[DFT-PBE] Cu2Be3S5 (I-4m2): cell volume per atom = 15.7 Å^3/atom
[r²SCAN+rVV10] cadmium manganese indium sulfide (CdMnIn₄S₈) (R3m): cell volume per atom = 22.5 Å^3/atom
[DFT (r2SCAN)] barium actinium copper oxide (BaAc₂Cu₂O₆) (I4/mmm): cell volume per atom = 14.7 Å^3/atom
[DFT (r2SCAN)] NaRuF6 (R-3): cell volume per atom = 14.5 Å^3/atom